DFT results

- 2H-tungsten diselenide, W-site Cu: r2SCAN+rVV10 with HSE06 band edges E(0/+) - E_VBM 0.05 eV, donor ionization energy (0/+) 1.45 eV, acceptor ionization energy (-/0) 0.68 eV, E_CBM - E(-/0) 0.82 eV, E(2-/-) - E_VBM 1.06 eV, E_CBM - E(2-/-) 0.44 eV